Computed values

Nb-doped KTaO3 perovskite (2 Nb replacing Ta per 8 f.u.), single quasirandom atomic arrangement, relaxed to σij = 0 / DFT-LDA (remark: not checked against measurements) / total energy minus the combined energy of 0.75 KTaO3 and 0.25 KNbO3, each in the perovskite structure 2.5 meV per formula unit